Simulation summary

crystal  space group  functional  result
rhombohedral Sc4CoNi2Cu  R-3m  r2SCAN  mean Bader basin volume (Sc) 11.0 Å³; mean Bader basin volume (Co) 20.6 Å³; mean Bader basin volume (Ni) 21.3 Å³; mean Bader basin volume (Cu) 20.5 Å³
rhombohedral ZnInAsTe  R3m  r²SCAN+rVV10  mean Bader basin volume (Zn) 16.7 Å³; mean Bader basin volume (In) 23.7 Å³; mean Bader basin volume (As) 31.9 Å³; mean Bader basin volume (Te) 40.4 Å³
tetragonal Rh4AuGa3  P4/mmm  r2SCAN  mean Bader basin volume (Rh) 15.8 Å³; mean Bader basin volume (Au) 16.9 Å³; mean Bader basin volume (Ga) 11.0 Å³
Hg3HfTe2F6  P-3m1  r²SCAN+rVV10  mean Bader basin volume (Hg) 28.6 Å³; mean Bader basin volume (Hf) 9.8 Å³; mean Bader basin volume (Te) 32.6 Å³; mean Bader basin volume (F) 15.8 Å³
C5H4AgN5O4  P21/c  r²SCAN+rVV10  mean Bader basin volume (Ag) 20.3 Å³; mean Bader basin volume (C) 8.0 Å³; mean Bader basin volume (O) 15.5 Å³; mean Bader basin volume (N) 11.5 Å³; mean Bader basin volume (H) 4.2 Å³
BaHoCuTe3  Cmcm  r²SCAN+rVV10  mean Bader basin volume (Ba) 27.9 Å³; mean Bader basin volume (Ho) 16.9 Å³; mean Bader basin volume (Cu) 16.2 Å³; mean Bader basin volume (Te) 40.8 Å³
InSe3  P1  r²SCAN+rVV10  mean Bader basin volume (In) 19.2 Å³; mean Bader basin volume (Se) 31.2 Å³
Eu3O(OH)4  P-3m1  r²SCAN+rVV10  mean Bader basin volume (Eu) 18.6 Å³; mean Bader basin volume (O) 17.5 Å³; mean Bader basin volume (H) 2.9 Å³
monoclinic RbNaZn3O4  Cm  r2SCAN  mean Bader basin volume (Rb) 22.0 Å³; mean Bader basin volume (Na) 8.2 Å³; mean Bader basin volume (Zn) 11.3 Å³; mean Bader basin volume (O) 14.8 Å³
orthorhombic Ti4NiC2  Cmcm  r2SCAN  mean Bader basin volume (Ti) 9.9 Å³; mean Bader basin volume (Ni) 20.2 Å³; mean Bader basin volume (C) 13.4 Å³
Rb5NaF6  C2/m  r2SCAN  mean Bader basin volume (Rb) 25.6 Å³; mean Bader basin volume (Na) 9.6 Å³; mean Bader basin volume (F) 18.3 Å³
rhombohedral PbIn2SnCl6  R3  r²SCAN+rVV10  mean Bader basin volume (Pb) 25.2 Å³; mean Bader basin volume (In) 30.3 Å³; mean Bader basin volume (Sn) 23.9 Å³; mean Bader basin volume (Cl) 30.3 Å³
cubic TiVMoMn  F-43m  r2SCAN  mean Bader basin volume (Ti) 10.2 Å³; mean Bader basin volume (V) 11.8 Å³; mean Bader basin volume (Mo) 20.1 Å³; mean Bader basin volume (Mn) 15.5 Å³
tetragonal BaLa2ZnS5  I4/mcm  r2SCAN  mean Bader basin volume (Ba) 26.7 Å³; mean Bader basin volume (La) 20.4 Å³; mean Bader basin volume (Zn) 12.4 Å³; mean Bader basin volume (S) 27.9 Å³
orthorhombic CaCr6Ge6  Amm2  r2SCAN  mean Bader basin volume (Ca) 12.6 Å³; mean Bader basin volume (Cr) 12.4 Å³; mean Bader basin volume (Ge) 20.2 Å³
orthorhombic C16H14O6  Pba2  r²SCAN+rVV10  mean Bader basin volume (C) 9.0 Å³; mean Bader basin volume (H) 5.6 Å³; mean Bader basin volume (O) 15.7 Å³